First-principles data

HSE06 hybrid DFT run on (010) Co₂Pt₄CuAl surface [Cm], 6.8 Å thick film finished: density of states within about 0.2 eV of the Fermi level = 0.293 states/eV per atom, spin polarisation near the Fermi level = -13.20 %, largest spin moment on one atom = 2.536 μB
GGA-PBEsol run on HfNi₆Sn [P4/mmm], point defect V_Sn⁰, 32-atom supercell finished: density of states within about 0.4 eV of the Fermi level = 0.948 states/eV per atom
r2SCAN meta-GGA run on YCuSi [P6₃/mmc], point defect V_Cu⁰, 24-atom supercell finished: density of states within about 0.4 eV of the Fermi level = 0.380 states/eV per atom
SOGGA11 run on MnI₄ [P1̄] (remark: doubtful: the moment doesn't fit the electron count, so bands are partly filled on this k-mesh) finished: calculated gap between filled and empty levels = 0.000 eV